[DFT-PBEsol] ordered GaAs₀.₈Sb₀.₂ (100) (No. 44), 8.2 Å thick layer: surface formation energy = 0.64 J/m²
[DFT-PBEsol] stishovite (SiO2) (P42/mnm): mean clamped-ion dielectric constant = 3.466, zero-frequency electronic refractive index (directional average) = 1.862, linear birefringence (e-ray index minus o-ray index) = 0.048; vs observed: refractive index 1.799 (stishovite, at 589 nm, single value), size of the birefringence 0.027 (stishovite, at 589 nm); SiO2 (α-quartz, P3121): electronic permittivity 2.4
[HSE06@PBE] Ga4Se3S, sheet: theoretical energy band gap = 3.02 eV
[PBE+D3(BJ)] PbSiAs₂ (No. 160), Al_{Si}, -1.5% biaxial strain in the (0001) plane (indexed on the ordered cell), 1 in 7: lattice parameter a = 3.820 Å, ⟨d_NN⟩ (dopant site, 4-fold coordination) = 2.496 Å
[DFT-PBE] TaVH (010) (No. 43), 4.5 Å thick layer: mean density of states in a window of roughly ±0.2 eV centred on E_F = 0.790 states/eV per atom
[DFT-PBEsol] Ti₂TaMo₃ (No. 65): mean density of states in a window of roughly ±0.2 eV centred on E_F = 1.083 states/eV per atom, VRH shear modulus G = 57.17 GPa, Young's modulus E in the Hill approximation = 156.9 GPa
[DFT (r2SCAN)] Ir₂RuFe₆Ni₃ (No. 65): magnetization M = 1.93 μ_B/atom
[DFT (LDA)] MoReS₃Se (No. 31), isolated sheet, 2-layer-thick film (remark: doubtful): vacuum work function = 4.41 eV
[DFT-PBE] P2-NaCoO2 (P63/mmc), Zn substituting for Co, 1 in 8: highest spin magnetic moment among all atomic sites = 0.240 μ_B
[DFT (r2SCAN)] LiH (Fm-3m), (110) surface, 8.5 Å film: theoretical energy band gap = 3.81 eV
[r2SCAN+D3(BJ)] orthorhombic antimony(III) sulfide, isolated sheet, 3-layer-thick film: ionisation energy = 5.60 eV
[r2SCAN+D3(BJ)] 1T-hafnium disulphide, isolated sheet, 3-layer-thick film: energy of cleavage = 0.35 J/m²
[DFT-PBE] AuCd (112̄0) (No. 187), 10.6 Å thick layer (remark: doubtful: it includes the strain energy of another functional's geometry): surface formation energy = 0.52 J/m²
[RPBE] NaO (P-62m): theoretical widest band gap in the vicinity of the Fermi level = 1.884 eV, theoretical electronic gap between occupied and empty levels = 1.884 eV
[DFT (r2SCAN)] Ti₅Ga₄ (No. 193): mean density of states in a window of roughly ±0.4 eV centred on E_F = 0.988 states/eV per atom
[rev-vdW-DF2] NbWSe₃Te (No. 6): mean density of states in a window of roughly ±0.4 eV centred on E_F = 0.422 states/eV per atom